Computed values

KLaTi2O6 [I-42m] / MACE-MPA-0 (machine-learned potential) / formation energy: -3.2 eV per atom